Simulation summary

Crystal	Space group	Method	Formation energy [eV atom⁻¹]
Ag1 Ca4 Mg1	P4/mmm	PET-OMAD-S (machine-learned potential)	-0.12